Calculated properties

am-SiO2 with a surface concentration of 4.1 Si-CH3 moieties per nm², Hf atom (in a molecule with no bond to the surface; bonded to 4 N) of intact adsorbed Hf(NEtMe)4, adsorbed at a surface density of 0.69 × 10¹⁴ per cm²; r2SCAN+rVV10 (remark: one small patch, and a learned potential made the glass); shortest Hf–N bond length: 2.03 Å; max. Hf-N bond distance: 2.05 Å; vertical distance above the highest heavy atom of the adsorbate-free surface: 1.9 Å